Calculated properties

[r2SCAN+rVV10] HfO₂ with the monoclinic P21/c structure, Ba acceptors on 3.12% of the cation sublattice, O-site vacancies (1.56%) providing charge compensation, εxx = εyy = +3% referred to the polar phase's (001) plane, this phase's own lowest-energy orientation, one SQS realization, Hf₃₁BaO₆₃ (remark: not checked against measurements): relative energy with respect to the ferroelectric Pca2_1 film = -88.2 meV per formula unit
[r2SCAN+rVV10] single Zr atom on free-standing monolayer 1H-MoS₂ with a V_MoS6 vacancy complex (one Mo and its six S neighbours missing) (remark: not checked against measurements; the saddle is unconfirmed; may not be converged; the empty opening is metastable; leaving the opening costs more): through-sheet diffusion barrier from where the atom lands = 0.44 eV
[r2SCAN+rVV10] gaseous AlF2(OCH3): ΔE_dimerization per dimer (negative if bound) = -3.26 eV
[HSE06 on r2SCAN geometries] non-crystalline In-Ga oxide of metal composition In:Ga = 1:2, In atom (neighbours O at 2.10, 2.14, 2.15 and 2.29 Å; H at 1.85 Å; nearest metal Ga at 3.08 Å; 1.85 Å from the defect) at an O vacancy holding one H (charge +1; as H on metal; the missing O was bonded to 2 In and 2 Ga; nearest metals Ga at 1.8 Å, Ga at 2.2 Å, In at 2.3 Å, In at 2.7 Å and Ga at 3.5 Å) (remark: such values missed their lab check, which had only other elements; a learned potential made the glass; includes a lasting rearrangement of the glass): ¹¹⁵In NQCC (C_Q) = 125 MHz, η (EFG) = 0.33
[ωB97M-V//ωB97X-D3(BJ)] gas-phase dissociative electron attachment e⁻ + TaCl5(NMe3) → TaCl4(NMe3)⁻ + Cl (remark: not checked against measurements): minimum energy thermochemically required for the reaction at 0 K = 1.76 eV
[r2SCAN meta-GGA] a Si dangling bond (backed by one Ge, one O and one Si) near the interface of HfO2/SiO2 on Si0.5Ge0.5(001) strained to Si, 0.4 Å into the Si0.5Ge0.5 from interface 4, the lower (001) face of Si0.5Ge0.5 against SiO2 (remark: one site in one model; the same calculation in HSE06 failed its lab check on Si and SiC): Fermi level position above the Si₀.₅Ge₀.₅ VBM where the stable charge state changes between 0 and -1 = 0.31 eV
[HSE06 hybrid DFT] Al,Ga-codoped m-Hf₀.₅Zr₀.₅O₂ (P21/c), 6.25% Al and 6.25% Ga per cation site, compensating V_O on 3.12% of O sites, zero stress, one Hf₁₄Zr₁₄Al₂Ga₂O₆₂ special quasirandom structure (SQS): εr^S (static, mean) = 17.9, lowest principal static dielectric constant at constant strain = 15.9, intermediate principal component of the static permittivity tensor (clamped) = 18.3, largest principal static dielectric constant at fixed strain = 19.5
[HSE06-D3(BJ)//r2SCAN+rVV10] a-Si₃N₄ with an areal density of 4.3 per nm² for NH₂ and 4.3 per nm² for NH, reaction C4H7O2* + H* → C3H8 + CO2* at a full inhibitor layer of butanoic acid (bound by nPrCOOH + NH2* → C4H7O2* + NH3; 4.3 per nm²), surface cell area 1.16 nm² (remark: r2SCAN+rVV10 missed its lab check on layers' densities and losses; its edge-sharing tetrahedra may be unusually reactive; one patch of a glass that a learned potential made; the slab has a lower form): Ea = 3.77 eV, ΔE_rxn to the adsorbed products = 0.26 eV, energy of reaction to the separated products = 0.58 eV, desorption energy E_des of the gas-phase product = 0.33 eV
[r2SCAN meta-GGA] amorphous In-Ga oxide (In:Ga = 2:1), O atom (bonded to 2 In and 2 Ga; to 3 In and 1 Ga without the defect; 3.49 Å from the defect) at interstitial H (charge +1; as a hydroxyl; nearest metals Ga at 2.4 Å, In at 2.4 Å, Ga at 2.6 Å, Ga at 2.6 Å and In at 2.8 Å) (remark: such values missed their lab check; a learned potential made the glass; includes a lasting rearrangement of the glass): ¹⁷O quadrupole coupling constant (C_Q) = -1.79 MHz, η (EFG) = 0.24
[r2SCAN+rVV10 with HSE06 band edges] 2H-tungsten disulfide, substitutional Ce impurity at the W site (remark: a lower state may be missing; not checked against measurements): most positive stable charge = 0.00 e
[r2SCAN+rVV10] monoclinic (P21/c) HfO2 with uncompensated vacancies on 3.12% of the O sites, clamped to the polar phase's (001) plane at +2% biaxial strain, in its own lowest orientation, Hf32O62 cell (remark: not checked against measurements): pseudocubic lattice parameter, shortest axis = 5.107 Å, pseudocubic lattice parameter bpc, with apc ≤ bpc ≤ cpc = 5.115 Å, longest cell edge in the pseudocubic setting = 5.335 Å
[LAK on r2SCAN geometries] a-In–Ga–Zn–O with cation ratio In:Ga:Zn = 1:3:6, O atom (bonded to 1 Ga and 2 Zn; 3.18 Å from the defect) at interstitial H (charge -1; as a hydroxyl; nearest metals Zn at 2.4 Å, Ga at 2.4 Å, Zn at 2.6 Å, Ga at 2.9 Å and Zn at 3.2 Å) (remark: such values missed their lab check; a learned potential made the glass; it may ionize in a larger cell; metals trap two of the electrons, and in HSE06 such forms are almost never as stable as charge +1): ¹⁷O quadrupole coupling constant (C_Q) = 4.83 MHz
[PBEsol on HSE06 geometries] ZB gallium arsenide, O–vacancy defect pair (O_{As}–v_{Ga}), charge 0, spin 1, about Cs symmetry, nucleus: As with 4 Ga at 2.45 to 2.47 Å, 4.09 Å from the atom with the most spin, mean of 2 alike (remark: the isotropic part lacks core polarization; in a test radical the isotropic part was over 25% off the all-electron value): ⁷⁵As isotropic hyperfine coupling constant a_iso = 6.14 MHz, b(⁷⁵As) (anisotropic hf term, A∥ = a + 2b) = 6.88 MHz
[PBEsol ΔSCF on r2SCAN+rVV10 geometries] bare W(110), Cl atom (bonded to 3 W of the surface; one of 2 alike) of reacted TiCl4 (split into Cl2Ti (on W) and 2 × Cl (on W)), coverage 0.88 per nm² (remark: its lab check passed, but had no case like this; other products may be lower): Cl 2p3/2 core-level binding energy (CLBE, Fermi-level reference, aligned to one measured peak) = 199.67 eV
[ωB97M-V//ωB97X-D3(BJ)] electron-impact ion-pair formation from gas-phase PtF₆ giving PtF₅⁺ and F⁻ (remark: not checked against measurements): minimum energy thermochemically required for the reaction at 0 K = 11.83 eV
[r2SCAN+rVV10] w-AlN:Cr with Cr at 16.7% of cation sites, zero stress, one Al₄₀Cr₈N₄₈ SQS supercell, best unconstrained minimum-energy path found for switching 48 f.u. (remark: an electronic state is unsure): transition-state cell volume normalized per cation site = 21.48 Å³, ratio of lattice constants c/a at the transition state = 1.584, theoretical band gap Eg (at the transition state) = 0.30 eV
[r2SCAN+rVV10//rev-vdW-DF2] the reaction CHCH(C)O* → CHCHO* + C* on Mo(111) (remark: not checked against measurements): ΔE of reaction with adsorbates at infinite separation = 0.23 eV
[PBEsol ΔSCF on r2SCAN+rVV10 geometries] NiSi(010) (clean surface, Pnma indexing, b = shortest axis), surface Ni atom (bonded to 3 Si, and to N of the adsorbate; level with the adsorbate-free surface's top heavy atom) beside reacted NO (split into N (on Ni and Si) and O (on Si)), 0.89 nm⁻² coverage (remark: its lab check passed, but had no case like this; the thin slab distorts; the surface is metastable, as it has a lower form; its calibration, in a metal, may not carry over; other products may be lower): Ni 2p3/2 core-level binding energy (CLBE, Fermi-level reference, aligned to one measured peak) = 852.61 eV
[r2SCAN meta-GGA] amorphous In-Zn oxide (In:Zn = 2:1), O atom (of a hydroxyl; neighbours Zn at 2.06 Å (which has 4 O), In at 2.23 Å (6 O), In at 2.31 Å (6 O); H at 0.980 Å; 0.98 Å from the defect) at interstitial H (charge +1; as a hydroxyl; nearest metals In at 2.6 Å, Zn at 2.6 Å, In at 2.7 Å, In at 3.1 Å and In at 3.2 Å) (remark: not checked against measurements; a learned potential made the glass; includes a lasting rearrangement of the glass; without the cell's charged background, about 0.2 eV higher per unit of positive charge; with the core hole its sign may differ): initial-state O 1s binding energy relative to the average for oxygen in the defect-free film = 0.66 eV, initial-state chemical shift of the O 1s XPS binding energy from the same atom's defect-free value = 0.69 eV
[PBE0-D3(BJ)] gas-phase reaction TiCp2Me2 + H2O → TiCp2Me(OH) + CH4 (remark: not checked against measurements; the barrier from the reactants' complex may be much higher): one-step enthalpic barrier at 298 K, measured from the isolated reactants = 78.7 kJ mol⁻¹, entropy change from separated reactants to the transition state of one step (298 K, 1 bar) = -164 J/(mol K)
[scalar-relativistic Hartree-Fock] an isolated pair of neutral Ar and Cr atoms, lowest electronic state found, head-on collision, by centre-of-mass energy (remark: not checked against measurements): r_min at 1000 eV = 0.479 Å, r_min at 3000 eV = 0.3179 Å
[RPBE] hcp Ru (P63/mmc), vacancy of Ru, in the lowest form on its migration path (remark: the same calculation in PBEsol missed its lab check): lowest principal elastic dipole moment (positive sign: defect expands the lattice) = -7.6 eV, P2, elastic dipole tensor eigenvalue with P1 ≤ P2 ≤ P3 (positive for expansion) = -7.5 eV, largest principal value of the elastic dipole tensor (positive for lattice expansion) = -7.5 eV
[B3LYP-D4/C-PCM with 12 explicit outer waters] [Ga(C₄H₅NO₂)(OH)(H₂O)₄]2+ (solvent: water), octahedral, singlet, ligand bound by 1 carbonyl O, protonated at amide N; ligand, in any protonation state: succinimidate: mean bond length from Ga to the ligand's carbonyl O = 2.091 Å, mean gallium–oxygen distance for coordinated OH⁻ = 1.897 Å, mean Ga–O(aqua) distance = 2.019 Å, number of hydrogen bonds accepted from the solute by outer-shell water molecules = 9, number of solute–outer water hydrogen bonds with the solute as acceptor = 3
[ωB97M-V//ωB97X-D3(BJ)] gas-phase dissociation SbCl2(NHMe)⁻ → SbCl2⁻ + NHMe (remark: not checked against measurements; a ground state's spin is unsure): reaction energy for dissociation at 0 K = 2.29 eV
[PBEsol + a wind-force scattering model] Al₃Hf (I4/mmm), vacancy-mediated Al self-diffusion jump, 2.77 Å hop from the Al 4d site to a symmetry-equivalent site, Δr = (-0.5, -0.5, 0) in fractional coordinates, D022 phase (remark: the same calculation in r2SCAN missed its lab check; the scattering model may not suit this case; its sign is often wrong in transition metals): electromigration wind-force coefficient K, Z*_wind × ρ, with j parallel to the jump vector (negative = force in the direction of electron flow) = -75 μΩ-cm
[ωB97M-V//r2SCAN+rVV10] amorphous SiO₂ surface with an OH density of 4.1 nm⁻², reaction O-H* + HfCp(NMe2)3 → O-Hf(C5H5)(NMe2)2* + HNMe2 (HfCp(NMe2)3 = (cyclopentadienyl)tris(dimethylamido)hafnium) at a full inhibitor layer of acetic acid (bound by AcOH + OH* → C2H3O2* + H2O; 3.4 per nm²), less one molecule per cell,, surface cell area 1.45 nm² (remark: not checked against measurements; one patch of a glass that a learned potential made; the slab has a lower form): reaction energy with the products still adsorbed, referenced to the separated reactants = -1.86 eV, ΔEr for non-interacting reactants going to non-interacting products = -1.29 eV
[RPBE//rev-vdW-DF2] elementary step MoCl₅* → MoCl₄* + Cl* on the Si termination of tetragonal MoSi₂(112) at 19.4 nm⁻² Mo precoverage, supercell area of 1.24 nm² (remark: the surface itself rearranges; the layer rearranges into a lower form than its reference; an adsorbed state may be short-lived; it may split as it lands; the saddle has no imaginary mode on a rigid slab; further bonds break past the saddle): Ea from the adsorbed reactant = 0.24 eV
[harmonic transition-state theory on RPBE//rev-vdW-DF2] the reaction Rh(EtCp)(chd)* + O* → Rh(cyclo[CH2CHCHCHCHCH])(EtCp)* + OH* on Rh(111), chd: 1,3-cyclohexadiene: log10 of the forward rate constant in s⁻¹ at 200 °C, per site at unit coverages = -1.3, log10 of the forward rate constant in s⁻¹ at 300 °C, per site at unit coverages = 1.2, log10 of the forward rate constant in s⁻¹ at 400 °C, per site at unit coverages = 2.9, log10 of the reverse reaction rate per site in s⁻¹ at unit coverages and 300 °C = -4.3
[PBEsol ΔSCF on r2SCAN geometries] bixbyite indium oxide, Al–Si defect pair (Al_{In}–Si_{In}), charge +1, on the In site with 6 O at 2.18 Å and the In site with 6 O at 2.13 to 2.23 Å, atom: Al with 5 O at 1.84 to 1.96 Å, part of the defect (remark: such values missed their lab check, which had only other elements): Al 2p binding energy minus that of aluminum substituting for indium in charge state 0 = 0.15 eV
[transition-state theory with Eckart tunneling on PW6B95-D3(BJ)//ωB97X-D3(BJ)] protonolysis reaction Ni(CH₂CHCH₂)₂(g) + HCl(g) → Ni(CH₂CHCH₂)Cl(g) + CH₃CHCH₂(g) (remark: the same calculation in ωB97M-V missed its lab check on rates): log₁₀[k∞(100 °C)/(cm³ molec⁻¹ s⁻¹)] = -18.5, log₁₀[k∞(200 °C)/(cm³ molec⁻¹ s⁻¹)] = -17.3, log₁₀[k∞(300 °C)/(cm³ molec⁻¹ s⁻¹)] = -16.5, log₁₀[k∞(400 °C)/(cm³ molec⁻¹ s⁻¹)] = -15.9
[r2SCAN+SOC + Boltzmann transport with a constant mean free path] Hf₂CuGe₄ (Cmcm), relaxed using the r2SCAN functional, c the shortest axis and b the longest (remark: the same calculation in r2SCAN missed its lab check; so anisotropic that a polycrystal's value can lie far from the mean): apparent Hall density at T = 295 K based on the magnitude of the average RH = 0.735 ×10²² cm⁻³, Hall mobility per nm of mean free path at 295 K = 3.57 cm2/V·s
[r2SCAN+rVV10] organosilicate glass (SiCOH) with one methyl group to each Si (modelled as Si22C22O33H66), one CO molecule, at one cell's bottleneck, centred 1.76 Å from the nearest atom of the undisturbed glass, closest contact O to H 2.34 Å, at the transition state (remark: the glass is a bond-switching model): ω_harm of the guest (highest mode, fixed host) = 2150 1/cm, harmonic wavenumber ν̃ of the 2nd highest guest mode in a rigid glass matrix = 200 1/cm, 3rd highest harmonic frequency from the guest-only partial Hessian = 180 1/cm, rigid-host harmonic frequency ω of guest mode 4 (in descending order of frequency) = 130 1/cm, rigid-host harmonic frequency ω of guest mode 5 (in descending order of frequency) = 110 1/cm